Simulation summary

Within r²SCAN+U+rVV10, triclinic VMoO5 [P1, #1] is found to have a m*_DOS (electrons) of 3.5 m₀, an effective conduction band density of states (300 K) of 1.6e+20 per cm³, an energy separation to the next conduction band of the same spin of 0.12 eV, an energy distance to the bottom of the conduction band of opposite spin of 0.14 eV, a hole eff. mass of 17 m₀ and a valence band DOS mass of 9.4 m₀.

Within r²SCAN, Ba2PaIrS6 [Fm-3m] is found to have a m*_DOS (electrons) of 8.0 m₀, an effective conduction band density of states (300 K) of 5.7e+20 per cm³, an energy separation between the two lowest conduction bands of 0.00 eV, a hole eff. mass of 1.1 m₀, a valence band DOS mass of 5.4 m₀ and a hole effective density of states (Nv) at 300 K of 3.2e+20 per cm³.

Within r²SCAN, monoclinic RaNp(PO4)2 [C2/c, #15] is found to have a m*_DOS (electrons) of 27 m₀, an effective conduction band density of states (300 K) of 3.4e+21 per cm³, an energy separation to the next conduction band of the same spin of 0.27 eV, a hole eff. mass of 30 m₀, a valence band DOS mass of 18 m₀ and a hole effective density of states (Nv) at 300 K of 1.9e+21 per cm³.

trigonal FrY(SeO4)2 [P-3, #147] was studied in r²SCAN, where its m*_DOS (electrons) equals 0.59 m₀, its effective conduction band density of states (300 K) equals 1.2e+19 per cm³, its energy separation between the two lowest conduction bands equals 1.10 eV, its hole eff. mass equals 11 m₀, its valence band DOS mass equals 17 m₀ and its hole effective density of states (Nv) at 300 K equals 1.8e+21 per cm³.

Ag2Pb2NpO6 [C2/m] was studied in r²SCAN, where its m*_DOS (electrons) equals 2.3 m₀, its effective conduction band density of states (300 K) equals 9e+19 per cm³, its energy separation to the next conduction band of the same spin equals 0.04 eV, its energy distance to the bottom of the conduction band of opposite spin equals 0.16 eV, its valence band DOS mass equals 17 m₀ and its hole effective density of states (Nv) at 300 K equals 1.8e+21 per cm³.

Within r²SCAN+rVV10, rhombohedral RbPuTe2 [R-3m, #166] is found to have a m*_DOS (electrons) of 14 m₀, an effective conduction band density of states (300 K) of 1.3e+21 per cm³, an energy separation to the next conduction band of the same spin of 0.01 eV, an energy distance to the bottom of the conduction band of opposite spin of 1.21 eV, a hole eff. mass of 0.36 m₀ and a valence band DOS mass of 0.33 m₀.

CuVF6 [I4/mmm] was studied in r²SCAN, where its m*_DOS (electrons) equals 2.6 m₀, its effective conduction band density of states (300 K) equals 1.1e+20 per cm³, its energy separation to the next conduction band of the same spin equals 0.70 eV, its energy distance to the bottom of the conduction band of opposite spin equals 1.50 eV, its hole eff. mass equals 6.3 m₀ and its valence band DOS mass equals 7.3 m₀.

HgIn2Se3S [P1] was studied in r²SCAN+rVV10, where its m*_DOS (electrons) equals 0.13 m₀, its effective conduction band density of states (300 K) equals 1.2e+18 per cm³, its energy separation between the two lowest conduction bands equals 1.86 eV, its hole eff. mass equals 0.73 m₀, its valence band DOS mass equals 1.4 m₀ and its hole effective density of states (Nv) at 300 K equals 4.1e+19 per cm³.

monoclinic CoV(PO4)2 [P2_1/m, #11] was studied in r²SCAN+U, where its m*_DOS (electrons) equals 9.5 m₀, its effective conduction band density of states (300 K) equals 7.4e+20 per cm³, its energy separation to the next conduction band of the same spin equals 0.25 eV, its hole eff. mass equals 4.3 m₀, its valence band DOS mass equals 4.2 m₀ and its hole effective density of states (Nv) at 300 K equals 2.1e+20 per cm³.

triclinic Rb2HgBe2Br6 [P-1, #2] was studied in r²SCAN+rVV10, where its m*_DOS (electrons) equals 3.4 m₀, its effective conduction band density of states (300 K) equals 1.6e+20 per cm³, its energy separation between the two lowest conduction bands equals 0.28 eV, its hole eff. mass equals 4.1 m₀, its valence band DOS mass equals 4.0 m₀ and its hole effective density of states (Nv) at 300 K equals 2e+20 per cm³.

orthorhombic Rb2Ni2PtS4 [Fmmm, #69] was studied in r²SCAN, where its m*_DOS (electrons) equals 5.2 m₀, its effective conduction band density of states (300 K) equals 2.9e+20 per cm³, its energy separation between the two lowest conduction bands equals 0.22 eV, its hole eff. mass equals 7.4 m₀, its valence band DOS mass equals 13 m₀ and its hole effective density of states (Nv) at 300 K equals 1.2e+21 per cm³.

Within r²SCAN, orthorhombic TlCm3O6 [Cmc2_1, #36] is found to have a m*_DOS (electrons) of 0.44 m₀, an effective conduction band density of states (300 K) of 7.3e+18 per cm³, an energy separation to the next conduction band of the same spin of 0.41 eV, a hole eff. mass of 8.9 m₀, a valence band DOS mass of 5.3 m₀ and a hole effective density of states (Nv) at 300 K of 3e+20 per cm³.

triclinic C13H13N5S [P-1, #2] was studied in r²SCAN+rVV10, where its m*_DOS (electrons) equals 12 m₀, its effective conduction band density of states (300 K) equals 1e+21 per cm³, its energy separation between the two lowest conduction bands equals 0.06 eV, its hole eff. mass equals 14 m₀, its valence band DOS mass equals 11 m₀ and its hole effective density of states (Nv) at 300 K equals 8.7e+20 per cm³.

Li5YO4 [P2/m] was studied in r²SCAN, where its m*_DOS (electrons) equals 1.4 m₀, its effective conduction band density of states (300 K) equals 4e+19 per cm³, its energy separation between the two lowest conduction bands equals 1.00 eV, its hole eff. mass equals 1.7 m₀, its valence band DOS mass equals 4.1 m₀ and its hole effective density of states (Nv) at 300 K equals 2.1e+20 per cm³.

Within r²SCAN, PbNb2O6 [R3] is found to have a m*_DOS (electrons) of 15 m₀, an effective conduction band density of states (300 K) of 1.5e+21 per cm³, an energy separation between the two lowest conduction bands of 0.28 eV, a hole eff. mass of 2.3 m₀, a valence band DOS mass of 9.5 m₀ and a hole effective density of states (Nv) at 300 K of 7.3e+20 per cm³.

orthorhombic CsCuO [Cmcm, #63] was studied in r²SCAN+rVV10, where its m*_DOS (electrons) equals 1.4 m₀, its effective conduction band density of states (300 K) equals 4.2e+19 per cm³, its energy separation between the two lowest conduction bands equals 0.09 eV, its hole eff. mass equals 0.80 m₀, its valence band DOS mass equals 2.3 m₀ and its hole effective density of states (Nv) at 300 K equals 8.5e+19 per cm³.

trigonal Cs2CmF6 [P-3m1, #164] was studied in r²SCAN, where its m*_DOS (electrons) equals 20 m₀, its effective conduction band density of states (300 K) equals 2.2e+21 per cm³, its energy distance to the bottom of the conduction band of opposite spin equals 2.63 eV, its hole eff. mass equals 34 m₀, its valence band DOS mass equals 25 m₀ and its hole effective density of states (Nv) at 300 K equals 3.1e+21 per cm³.

Within r²SCAN+U+rVV10, tetragonal Tl3Mn2Cl2F5 [I4/mmm, #139] is found to have a m*_DOS (electrons) of 0.63 m₀, an effective conduction band density of states (300 K) of 1.3e+19 per cm³, an energy separation to the next conduction band of the same spin of 1.36 eV, a hole eff. mass of 0.84 m₀, a valence band DOS mass of 3.0 m₀ and a hole effective density of states (Nv) at 300 K of 1.3e+20 per cm³.

monoclinic BPN3H9 [P2_1/c, #14] was studied in r²SCAN+rVV10, where its m*_DOS (electrons) equals 0.61 m₀, its effective conduction band density of states (300 K) equals 1.2e+19 per cm³, its energy separation between the two lowest conduction bands equals 0.20 eV, its hole eff. mass equals 3.3 m₀, its valence band DOS mass equals 4.8 m₀ and its hole effective density of states (Nv) at 300 K equals 2.7e+20 per cm³.

triclinic CuIn2GeO6 [P1, #1] was studied in r²SCAN, where its m*_DOS (electrons) equals 17 m₀, its effective conduction band density of states (300 K) equals 1.8e+21 per cm³, its energy separation to the next conduction band of the same spin equals 0.50 eV, its hole eff. mass equals 9.9 m₀, its valence band DOS mass equals 8.3 m₀ and its hole effective density of states (Nv) at 300 K equals 6e+20 per cm³.

Within r²SCAN, trigonal CsAlMo2O8 [P-3m1, #164] is found to have a m*_DOS (electrons) of 7.2 m₀, an effective conduction band density of states (300 K) of 4.9e+20 per cm³, an energy separation between the two lowest conduction bands of 0.00 eV, a hole eff. mass of 3.2 m₀, a valence band DOS mass of 4.9 m₀ and a hole effective density of states (Nv) at 300 K of 2.7e+20 per cm³.

Within r²SCAN, rhombohedral Li3RhO3 [R-3, #148] is found to have a m*_DOS (electrons) of 13 m₀, an effective conduction band density of states (300 K) of 1.2e+21 per cm³, an energy separation between the two lowest conduction bands of 0.03 eV, a hole eff. mass of 4.4 m₀, a valence band DOS mass of 12 m₀ and a hole effective density of states (Nv) at 300 K of 9.8e+20 per cm³.

monoclinic Ag2B2SeS3 [C2, #5] was studied in r²SCAN, where its m*_DOS (electrons) equals 0.39 m₀, its effective conduction band density of states (300 K) equals 6e+18 per cm³, its energy separation between the two lowest conduction bands equals 0.60 eV, its hole eff. mass equals 1.1 m₀, its valence band DOS mass equals 1.5 m₀ and its hole effective density of states (Nv) at 300 K equals 4.5e+19 per cm³.

monoclinic Tl2TcI2Br4 [C2/m, #12] was studied in r²SCAN+rVV10, where its m*_DOS (electrons) equals 1.7 m₀, its effective conduction band density of states (300 K) equals 5.6e+19 per cm³, its energy separation to the next conduction band of the same spin equals 0.06 eV, its hole eff. mass equals 1.5 m₀, its valence band DOS mass equals 2.3 m₀ and its hole effective density of states (Nv) at 300 K equals 8.6e+19 per cm³.